Simulation summary

1. bare Ru(0001), surface Ru atom (bonded to 9 Ru, and to O of the adsorbate; level with the adsorbate-free surface's top heavy atom; one of 3 alike) beside the adsorbed product of the step Cu(acac)2 → Cu(acac)* + acac*, coverage 0.99 per nm²: r²SCAN on r²SCAN+rVV10 geometries (remark: the product may have lower forms) ground-state Bader charge of Ru 0.18 e, Q_Bader of Ru (final state, incl. core-hole charge) -0.12 e, range of initial-state Ru 3d5/2 core-level shifts among like atoms (max − min) 0.07 eV